Simulation summary

Task: estimate the r2SCAN+rVV10 result for brownmillerite Sr2In2O5.
Answer: rigidity modulus 46 GPa and Young's modulus 122 GPa

Q: What does r2SCAN give for Ba3In(BO3)3 (R-3)?
A: The rigidity modulus is 41 GPa and the Young's modulus is 106 GPa.

Task: estimate the r2SCAN result for ZnSnBi2 (I-42d, no. 122).
Answer: rigidity modulus 19 GPa and Young's modulus 49 GPa

Task: estimate the r2SCAN+rVV10 result for HgBe2Te3 (Cc, no. 9).
Answer: rigidity modulus 29 GPa and Young's modulus 74 GPa

Q: What does r2SCAN+rVV10 give for Bi2Sb2S3 (R-3m, no. 166)?
A: The rigidity modulus is 20 GPa and the Young's modulus is 51 GPa.

Task: estimate the r2SCAN result for Zr2Ga (I4/mcm, no. 140).
Answer: rigidity modulus 60 GPa and Young's modulus 152 GPa

Q: What does r2SCAN+rVV10 give for MgHg2ZnSe4 (I-4)?
A: The rigidity modulus is 17 GPa and the Young's modulus is 46 GPa.

Task: estimate the LDA result for GaZr6N3 (P2_1/m, no. 11).
Answer: rigidity modulus 80 GPa and Young's modulus 207 GPa